First-principles data

r2SCAN run on B4IrMg [Pbam] finished: formation energy from the elements = -0.2 eV atom⁻¹
phonons at Γ and the response to a field (r²SCAN) run on TiFeRhAl [F-43m], temperature: 300, bands: hse06, carriers: electrons, doping: 19 finished: static dielectric constant used in AMSET = 54.0, effective polar phonon energy = 42 meV
r2SCAN run on IrRe8W [Amm2] finished: bulk modulus K = 379 GPa
r2SCAN run on ordered Ga0.5Al1.5S3 [P1] finished: net magnetic moment μ = 0.0 Bohr magnetons per atom